DFT results

transition-state theory on r2SCAN+rVV10 gives a single Au adatom on Rh(100) (remark: this method missed its lab check on barriers; the program warned about an electronic state) an adatom hop rate per path along the easy diffusion direction at 25 °C of 78 s⁻¹, an adatom hop rate per path along the easy diffusion direction at 100 °C of 9500 s⁻¹, an adatom hop rate per path along the easy diffusion direction at 250 °C of 2.3e+06 s⁻¹ and an adatom hop rate per path along the easy diffusion direction at 400 °C of 4.7e+07 s⁻¹.